DFT results

WSeTe [R3m, #160], 2D form, 1-layer-thick film by PBE+D3(BJ) => calculated smallest direct gap 1.485 eV
Ti5CN4(010) slab [Immm, #71], t_film = 8.5 Å by GGA-PBE => work function 3.10 eV
NbMoW2Se8 [Pmm2, #25] by optB88-vdW (remark: doubtful: it includes the strain energy of another functional's geometry) => formation energy -0.65 eV per atom
CuPt-ordered Ga2PAs(11-20) slab, t_film = 4.0 Å by GGA-PBE => mean distance to the nearest neighbour 2.356 Å, distance between the film's outermost nuclei 2.871 Å, shortest distance between two atoms 2.309 Å
La3ScGe3(11-20) slab [P-6m2, #187], t_film = 11.7 Å by GGA-PBE => work function 3.07 eV
potassium, slab model of the (110) surface, ~11 Å thick by GGA-PBEsol => density of states within about 0.2 eV of the Fermi level 0.885 states/eV per atom
Hf3ZrO8 [Pmm2, #25], point defect V_Hf⁰ (site 1 of 2), pure-element reservoirs, 24-atom supercell by GGA-PBEsol (remark: doubtful: it includes the strain energy of another functional's geometry) => formation energy 16.24 eV
CdZn5S4Se2 [Cm] by GGA-PBEsol => mean distance from Se to its 4 nearest neighbours 2.474 Å